First-principles data

1. triclinic C₂H₆N₂S in P1̄: r2SCAN r2SCAN band gap before spin-orbit correction 4.08 eV
2. C10H18Cl2N2O4Zn in C2/c: r2SCAN r2SCAN band gap before spin-orbit correction 5.53 eV
3. Cs4SrCd3F12 in Im-3m: r2SCAN r2SCAN band gap before spin-orbit correction 4.78 eV
4. orthorhombic Ac1 La1 Mg1 O4 in Cmcm: r2SCAN r2SCAN band gap before spin-orbit correction 2.85 eV